Computed values

| Crystal | Symmetry | Case | Method | Result |
|---|---|---|---|---|
| delta-Ni2Al3 | P-3m1 | - | hybrid DFT (HSE06) | cell volume per atom 13.5 Å^3/atom |
| HgCuAgGeS4 | I-4, #82 | [100] axis strained uniaxially by -2% | hybrid DFT (HSE06) | lattice parameter c 11.10 Å; calculated density 5.514 g/cm³; mean nearest-neighbor separation 2.326 Å; min. S–1NN distance 2.233 Å; longest S bond length in the first coordination shell 2.578 Å; average transverse strain 0.812 % |
| Zr2SiGeO8 | I-4m2, #119 | - | hybrid DFT (HSE06) | strong-absorption onset (α = 10 μm⁻¹) 6.848 eV; reflectance at 589 nm 9.501 %; real part of the complex refractive index at 589 nm 1.891; absorption index k at 589 nm 0.000; real part of the complex refractive index at 193 nm 2.347; absorption index k at 193 nm 0.000 |
| InCu3Au4 | I4/mmm, #139 | - | DFT (r2SCAN) | unit-cell parameter a 4.152 Å; lattice parameter c 14.62 Å; calculated density 14.40 g/cm³; mean nearest-neighbor separation 2.720 Å; min. In–1NN distance 2.851 Å; longest In bond length in the first coordination shell 2.936 Å |